First-principles data

V3Si [Pm-3n], randomly placed Si vacancies, 6.2 per 100 lattice sites, or 25% of the Si sites, begun with parallel moments, atoms at rest, averaged over directions
functional: LDA + Kubo-Greenwood on PBEsol geometries
remark: may be somewhat high, as the method gives the perfect crystal a resistivity too; many defects may have changed form on relaxing
residual electrical resistivity of the up-spin subband alone (initial moments taken as spin up): 190 μΩ-cm
residual resistivity ρ_↓ of the spin channel antiparallel to the initial magnetic moments: 190 μΩ-cm